Computed values

## CaY5In3 (P6_3/mcm, hexagonal)
r2SCAN meta-GGA results
volume: 29 Å³ per atom